DFT results

| compound | system | functional | smallest bond length between O of the adsorbate and Al of the surface [angstrom] | longest Al–C bond in the adsorbed species [angstrom] | longest C–C bond in the adsorbed species [angstrom] | d(Al–O) in the adsorbate [angstrom] | d(C–O) in the adsorbate [angstrom] | d(Al–N) in the adsorbate [angstrom] |
|---|---|---|---|---|---|---|---|---|
| Al(dmap)(CH3)2 adsorbed on Al/Cu-terminated θ-CuAl2(101) | dmap: 1-dimethylamino-2-propoxide | rev-vdW-DF2 | 1.89 | 1.97 | 1.54 | 1.88 | 1.47 | 2.07 |